First-principles data

PBEsol+SOC predicts that an Ag-on-Zn substitution (site 3 of 3) in Zn₃Mo₂O₉ in P2₁/m (on 1 of 6 sublattice sites) has a cell spin magnetic moment of 0.994 μ_B, a largest local spin magnetic moment μ_spin of 0.434 μ_B and a maximum absolute local orbital moment of 0.051 μ_B.

PBEsol+U predicts that neutral interstitial F in SrGeF₆ in R-3 (32-atom simulation cell) has a cell spin magnetic moment of 1 μ_B and a largest local spin magnetic moment μ_spin of 0.586 μ_B.

DFT-PBEsol gives a Ge-on-N substitution (next to 3 Ga and 1 Sc) in ScIn₂Ga₃N₆ in P3m1 (on 1 of 24 sublattice sites) (remark: doubtful) a cell spin magnetic moment of 0.122 μ_B and a largest local spin magnetic moment μ_spin of 0.028 μ_B.

rVV10 gives Mo substituting for Se (site 2 of 2) in γ-GaSe in R3m (1 in 14) (remark: doubtful: the moment doesn't fit the electron count, so bands are partly filled on this k-mesh) a cell spin magnetic moment of 2.294 μ_B and a largest local spin magnetic moment μ_spin of 1.914 μ_B.